| Crystal | Case | Method | Remark | Core-level Br 3d5/2 binding-energy shift (relative to Br bonded to Sb in gaseous SbBr3, after adding the adsorbate-free surface's work function) [eV] | Initial-state part of the Br 3d5/2 shift (relative to Br bonded to Sb in gaseous SbBr3, after adding the adsorbate-free surface's work function) [eV] | Final-state (screening) part of the Br 3d5/2 shift (relative to Br bonded to Sb in gaseous SbBr3, after adding the adsorbate-free surface's work function) [eV] |
|---|---|---|---|---|---|---|
| bare Cu(111) | Br atom (bonded to 3 Cu of the surface; one of 3 alike) of reacted SbBr3 (split into Sb (on Cu) and 3 × Br (on Cu)), coverage 1.14 per nm² | r2SCAN ΔSCF on r2SCAN+rVV10 geometries | not checked against measurements; other products may be lower | -2.32 | 0.23 | -2.55 |